HT-TiPtGe in Pnma, -0.75% biaxial strain in the (001) plane; r²SCAN; elastic strain energy 1.840 meV per atom; ⟨σ∥⟩ (tension positive) -2.245 GPa
SnGeSeTe in Pm, +3% equibiaxial strain in (001), other strain components zero; rev-vdW-DF2; elastic strain energy 10.52 meV per atom; ⟨σ∥⟩ (tension positive) 1.943 GPa
Pb4SnSe3Te2 in R3m, biaxially strained by -0.75% in the (11-20) plane; PBEsol; elastic strain energy 1.043 meV per atom; ⟨σ∥⟩ (tension positive) -0.736 GPa
Ag2HgSnSTe3 in Cm, biaxially strained by -0.8% in the (010) plane; PBEsol; elastic strain energy 0.801 meV per atom; ⟨σ∥⟩ (tension positive) -0.517 GPa
RaAs2O6 in P-31m, +1.6% strain applied along the [1-100] axis; r²SCAN; elastic strain energy 1.953 meV per atom; σ (uniaxial, tension positive) 2.992 GPa
NiAs-type ScTe, biaxially strained by -1.5% in the (10-10) plane; SevenNet-0 (machine-learned potential); elastic strain energy 2.846 meV per atom; ⟨σ∥⟩ (tension positive) -1.187 GPa
NiAl4 in I4/m, biaxially strained by +1.2% in the (001) plane; PET-OMat-S (machine-learned potential); elastic strain energy 1.688 meV per atom; ⟨σ∥⟩ (tension positive) 1.592 GPa
Ca6SnSiO2 in P4/mmm, biaxially strained by +1.2% in the (110) plane; SOGGA11; elastic strain energy 1.457 meV per atom; ⟨σ∥⟩ (tension positive) 1.146 GPa